Mg2Rh5SiP2 (P4/mbm) was studied in r2SCAN meta-GGA, where its Rh 4d PDOS at E$_{F}$ (states/eV/Rh atom) equals 0.34, its Si 3p PDOS at E$_{F}$ (states/eV/Si atom) equals 0.26 and its P 3p PDOS at E$_{F}$ (states/eV/P atom) equals 0.22. Within r2SCAN meta-GGA, Sc$_{2}$Mo$_{3}$Si$_{4}$ (#14) is found to have a Sc 3d PDOS at E$_{F}$ (states/eV/Sc atom) of 0.23, a Mo 4d PDOS at E$_{F}$ (states/eV/Mo atom) of 0.62 and a Si 3p PDOS at E$_{F}$ (states/eV/Si atom) of 0.063. Within r2SCAN meta-GGA, Mg8CoAg2 (Immm) is found to have a Co 3d PDOS at E$_{F}$ (states/eV/Co atom) of 0.78 and an Ag 4d PDOS at E$_{F}$ (states/eV/Ag atom) of 0.019. Within r2SCAN meta-GGA, TiTaW$_{2}$ (#216) is found to have a Ti 3d PDOS at E$_{F}$ (states/eV/Ti atom) of 1.39, a Ta 5d PDOS at E$_{F}$ (states/eV/Ta atom) of 1.07 and a W 5d PDOS at E$_{F}$ (states/eV/W atom) of 0.62.